First-principles data

Compound & Symmetry & System & Theory & Remark & Result \\
\hline
dissociation of H from adsorbed SiHOC(CH$_3$)(CHC(CH$_3$)(O)), leaving SiOC(CH$_3$)(CHC(CH$_3$)(O))* with H* also adsorbed, at Ir(211) & - & - & harmonic transition-state theory on r2SCAN+rVV10//rev-vdW-DF2 & the same calculation in rev-vdW-DF2 missed its lab check on barriers & log10 of the rate constant of the forward reaction in s⁻¹ at 200 °C 4.9; log10 of the rate constant of the forward reaction in s⁻¹ at 300 °C 6.4; log10 of the rate constant of the forward reaction in s⁻¹ at 400 °C 7.4; log10 of the reverse rate constant in s⁻¹ at 300 °C, per site at unit coverages -5.2 \\
Si(001)-(2×1), otherwise clean, 1 subsurface Ge atom under the site & - & reaction PH2* → PH* + H* (decomposition of an adsorbed fragment; the group's H moves to a surface Si atom that is two bonds from its site, and its P atom bonds to a surface Si atom that is bonded to its site) at the two atoms of one dimer (Si-PH2 and Si-H), A = 2.36 nm² per surface cell & r2SCAN+rVV10 & this method missed its lab check on barriers; a bare dimer is flat rather than buckled in some state & E$_{act}$ 0.83 eV; reverse barrier 0.97 eV \\
wurtzite aluminium nitride & P6$_3$mc & Al self-interstitial, charge 0, spin 1/2, about Cs symmetry, nucleus: Al with 4 N at 1.87 to 1.91 Å, 2.83 Å from the atom with the most spin & r2SCAN on HSE06 geometries & - & quadrupole coupling constant C$_Q$(²⁷Al) -2.27 MHz; net spin within the atom's Voronoi cell 0.008 electrons \\
polar Pca2₁ Hf$_{0.5}$Zr$_{0.5}$O$_2$ containing Pb on 3.12% of cation sites together with compensating O-site vacancies on 1.56% of O sites & - & zero external stress, one special quasi-random Zr$_{16}$Hf$_{15}$PbO$_{63}$ cell, domain-wall-free switching with interchange of the spacer and polar layers & PBEsol & not checked against measurements; another path to the same state is lower & activation barrier for ferroelectric switching 97.5 meV per formula unit \\
Mo3Si & Pm-3n & (211) surface, outer planes as cut: Mo2/Mo2/Mo2Si2/Mo2 at depths of 0.0/1.0/1.5/2.0 Å & rev-vdW-DF2 & not checked against measurements & E$_{surf}$ (at mid-range chemical potentials) 3.3 J m⁻²; E$_{surf}$ (Si-poor limit) 3.3 J m⁻²; E$_{surf}$ (Si-rich limit) 3.4 J m⁻² \\
clean Pt(111) & - & C atom (in C8H10O2Ru; bonded to 3 C and Ru; one of 2 alike) of the adsorbed product of the step Ru(dmbd)(CO)3 → Ru(dmbd)(CO)2* + CO* (dmbd = 2,3-dimethylbutadiene), coverage = 0.94/nm2 & r2SCAN+rVV10 & the program warned about the relaxation's electronic state; the product may have lower forms & shortest C–C bond length 1.42 Å; maximum bond distance r$_{max}$(C–C) 1.50 Å; C–Ru bond length 2.18 Å; Δz above the uppermost heavy atom of the adsorbate-free surface 4.1 Å \\
conversion of surface-bound Al(CH$_3$)$_3$F and MoF$_4$ into surface-bound Al(CH$_3$)$_2$F and Mo(CH$_3$)F$_4$ on Mo(110) & - & - & harmonic transition-state theory on r2SCAN+rVV10//rev-vdW-DF2 & the same calculation in rev-vdW-DF2 missed its lab check on barriers; a pose with a barely broken bond is lower & log10 of the reverse rate constant in s⁻¹ at 300 °C, per site at unit coverages 2.2 \\
gaseous (1,5-cyclooctadiene)(ethylcyclopentadienyl)iridium (Ir(EtCp)(cod)) & - & C atom (bonded to H, 2 C and Ir; C-C 1.44 to 1.53 Å, C-Ir 2.11 Å; one of 4 alike), gas phase, single molecule & PBEsol ΔSCF on r2SCAN+rVV10 geometries & its lab check passed, but lacked some of these elements & C 1s ionization potential (IP, relative to vacuum, aligned to one experimental line) 289.46 eV; XPS chemical shift of C 1s vs. C bonded to 4 H in CH$_4$(g) -1.38 eV \\
wurtzite GaN & - & (0001) film at +2% biaxial strain & r2SCAN+rVV10 & this method missed its lab check & optical dielectric constant normal to the c-axis 5.57; ε$_∞$,∥ 5.57 \\
gas-phase reaction Al(C2H5)2(CH3O) → AlH(C2H5)2 + HCHO & - & - & CCSD(T)//PBE0-D3(BJ) & the same calculation in ωB97M-V missed its lab check on main-group barriers; the saddle lies below the separated products & ΔH‡_298 (single step) 187.4 kJ/mol \\
Si(SiH$_3$)$_3$⁻ + SiH$_3$ dissociation channel of gas-phase Si$_5$H$_{12}$⁻ & - & - & ωB97M-V//ωB97X-D3(BJ) & not checked against measurements & reaction energy for dissociation at 0 K 0.83 eV \\
the gas-phase reaction Si(OtBu)4 → Si(OtBu)3 + OtBu & - & - & a collision-limit estimate on r2SCAN-D4//PBE0-D3(BJ) & not checked against measurements & common logarithm of an upper bound on the high-pressure-limit rate constant in s⁻¹ at 200 °C -33.0; common logarithm of an upper bound on the high-pressure-limit rate constant in s⁻¹ at 300 °C -23.4; common logarithm of an upper bound on the high-pressure-limit rate constant in s⁻¹ at 400 °C -16.7 \\
otherwise H-terminated Si(001)-(2×1) with rebonded SB steps & - & reaction SiH3CH3(g) → SiH2CH3* + H* (dissociative adsorption) at the two atoms of the upper terrace's last dimer (bare Si and bare Si), A = 4.73 nm² per surface cell & transition-state theory on RPBE//r2SCAN+rVV10 & r2SCAN+rVV10 missed its lab check on barriers & log10 of the reaction rate per free site in s⁻¹ from the gas at 1 Torr and 400 °C -0.9; log10 of the reaction rate per free site in s⁻¹ from the gas at 1 Torr and 600 °C -0.2; log10 of the reaction rate per free site in s⁻¹ from the gas at 1 Torr and 800 °C 0.2; log10 of the reaction rate per free site in s⁻¹ from the gas at 1 Torr and 1000 °C 0.5 \\
the coincidence interface of RuAl(110) with Ti-terminated TiN(111) & - & matched at 13:21 surface cells, rotated by 11.3°, TiN strained by 1.7% and -1.2% & PBEsol & not checked against measurements; an idealized interface & work of separation for cohesive failure in the RuAl, leaving its interfacial layer bonded to the other side 4.35 J m⁻² \\
[MnF$_5$]²⁻ in aqueous solution & - & square pyramidal, quintet & B3LYP-D4/C-PCM with no outer waters & - & shortest Mn–F bond length 1.864 Å; max. Mn-F bond distance 2.016 Å \\
MeSO3H adsorbed on bare Ru(0001) & - & associative (non-dissociative) adsorption at 0.99 nm⁻² & r2SCAN+rVV10 & at best metastable, as a reacted form is lower in r2SCAN+rVV10 & surface preparation energy (distortion to the adsorption geometry) 0.07 eV; adsorbate contribution to the deformation energy 0.22 eV; E$_{int}$ between the deformed adsorbate and surface -1.43 eV; E$_c$^nl contribution to E$_{ads}$ -0.44 eV \\